YHf7TaAl3 (P4mm, #99) by DFT-r2SCAN (remark: the magnetic order is undecided) => net magnetic moment 0.1 μB/atom